First-principles data

## Pt monomer on monolayer MoSe<sub>2</sub>
rev-vdW-DF2 results
remark: the same calculation in r2SCAN+rVV10 missed its lab check on metal adatoms
E<sub>ads</sub> (vs. isolated atom, negative = bound): -2.939 eV

## isolated S adatom on Zr(0001)
r2SCAN+rVV10 results
remark: not checked against measurements; the slab's magnetism may be an artefact
E<sub>ads</sub> (vs. isolated atom, negative = bound): -6.930 eV

## isolated W adatom on Cu(111) whose top layer contains Ga at a fraction of 1/4
r2SCAN+rVV10 results
remark: this method missed its lab check on metal adatoms; functionals disagree on its spin; the added element's arrangement is assumed
E<sub>ads</sub> (vs. isolated atom, negative = bound): -3.123 eV

## Cl_1 on clean InAs(110)
GGA-PBEsol results
remark: not checked against measurements
E<sub>ads</sub> (vs. isolated atom, negative = bound): -2.585 eV

## isolated Co adatom on Ta(110) whose top layer contains Si at a fraction of 1/4
RPBE results
remark: the same calculation in r2SCAN+rVV10 missed its lab check on metal adatoms; the adatom is metastable, as it's lower once it enters or rearranges the surface; probably depends on the cell's size; the added element's arrangement is assumed
E<sub>ads</sub> (vs. isolated atom, negative = bound): -4.537 eV

## isolated Cr adatom on Re(0001)
r2SCAN+rVV10 results
remark: this method missed its lab check on metal adatoms; functionals disagree on its spin
E<sub>ads</sub> (vs. isolated atom, negative = bound): -3.031 eV

## isolated W adatom on Al(111) whose top layer contains Si at a fraction of 1/4
GGA-PBEsol results
remark: the same calculation in r2SCAN+rVV10 missed its lab check on metal adatoms; the adatom is metastable, as it's lower once it enters or rearranges the surface; the added element's arrangement is assumed
E<sub>ads</sub> (vs. isolated atom, negative = bound): -6.159 eV

## W/graphene (single adatom) at 3% biaxial tension
r2SCAN+rVV10 results
remark: this method missed its lab check on metal adatoms; functionals disagree on its spin
E<sub>ads</sub> (vs. isolated atom, negative = bound): -0.776 eV

## W adatom on pseudomorphic 2 ML Ir/Ru(0001)
r2SCAN+rVV10 results
remark: this method missed its lab check on metal adatoms; the program warned about an electronic state; the added element's arrangement is assumed
E<sub>ads</sub> (vs. isolated atom, negative = bound): -7.163 eV

## individual magnesium adatom on the surface of monolayer 1T-SnS<sub>2</sub>
HSE06+D3(BJ)//r2SCAN+rVV10 results
remark: the same calculation in r2SCAN+rVV10 missed its lab check on metal adatoms
E<sub>ads</sub> (vs. isolated atom, negative = bound): -2.378 eV

## a single B adatom on bare ZrN(100)
rev-vdW-DF2 results
remark: not checked against measurements; the program warned about an electronic state
E<sub>ads</sub> (vs. isolated atom, negative = bound): -5.264 eV

## a single Pd adatom on bare β-Mo2N(001)
r2SCAN+rVV10 results
remark: this method missed its lab check on metal adatoms; the slab's magnetism may be an artefact
E<sub>ads</sub> (vs. isolated atom, negative = bound): -4.391 eV

## one cobalt atom adsorbed on the bare (0001) face of β-phase Si<sub>3</sub>N<sub>4</sub>
rev-vdW-DF2 results
remark: the same calculation in r2SCAN+rVV10 missed its lab check on metal adatoms; the adatom is metastable, as it's lower once it enters or rearranges the surface; the surface is metastable, as it has a lower form
E<sub>ads</sub> (vs. isolated atom, negative = bound): -4.527 eV

## lone Mn atom adsorbed on Rh(111) with both in-plane lattice constants expanded by 1.5%
r2SCAN+rVV10 results
remark: this method missed its lab check on metal adatoms; the slab's magnetism may be an artefact
E<sub>ads</sub> (vs. isolated atom, negative = bound): -3.753 eV

## isolated Al adatom on W(211)
GGA-PBEsol results
remark: the same calculation in r2SCAN+rVV10 missed its lab check on metal adatoms
E<sub>ads</sub> (vs. isolated atom, negative = bound): -5.006 eV

## isolated N adatom on Hf(0001)
GGA-PBEsol results
remark: not checked against measurements
E<sub>ads</sub> (vs. isolated atom, negative = bound): -8.630 eV

## a single Y adatom on θ-TaN(0001), with a full layer of NH in the places of the next N
rev-vdW-DF2 results
remark: the same calculation in r2SCAN+rVV10 missed its lab check on metal adatoms; it has partly or wholly broken a bond of the surface; an idealized termination
E<sub>ads</sub> (vs. isolated atom, negative = bound): -5.548 eV